compound  symmetry  theory  result
La3GdO  Pm-3m  r2SCAN+rVV10  site magnetic moment (max.) 7.82 μ_B; saturation magnetization 0.00 T; magnitude of the spin polarisation of the Fermi-level density of states 0.00 %; lowest energy among non-FM spin configurations, referenced to FM -133 meV per magnetic atom
HfWO5  Pnma  r2SCAN+rVV10  D_calc 8.20 g/cm3; decomposition energy (negative if stable) 66 meV per atom; crystal binding energy relative to isolated atoms 7.11 eV per atom